Simulation summary

At the DFT (r2SCAN) level, a pair of substitutional Ru and S atoms on the Cu sublattice of copper (space group No. 225) (108-site supercell, 2.30 Å apart, on lattice sites 2.53 Å apart, sharing 4 host neighbours) shows a shortest S-Cu distance of 2.54 Å and a displacement of S off the lattice site of 0.16 Å.
According to DFT (r2SCAN), S substituting for Al at the (211) twin boundary in θ-CuAl2 (2.71 solute atoms per nm²) (remark: may include another fault beside the boundary) has a shortest S-Cu distance of 2.35 Å, a shortest S-Al distance of 2.36 Å, a Bader charge of the S solute of -1.63 e and an expansion normal to the boundary, relative to the clean one of 0.08 Å.